Computed values

uncovered (111) face of copper, Cu atom (in C10H14CuO4; bonded to 2 O and C, and to 3 Cu of the surface) of the adsorbed product of the step Cu(acac)2 → Cu(acac)* + acac*, adsorbed at an areal density of 1.14/nm² by r2SCAN+rVV10 (remark: the product may have lower forms) → distance from Cu to its nearest bonded O neighbour 2.06 angstrom, d_max(Cu–O) 2.08 angstrom, copper–carbon bond length 2.15 angstrom, shortest bond length Cu-Cu (to the surface) 2.38 Å, longest bond length Cu-Cu (to the surface) 2.54 Å, height above the topmost non-hydrogen atom of the adsorbate-free surface 1.9 angstrom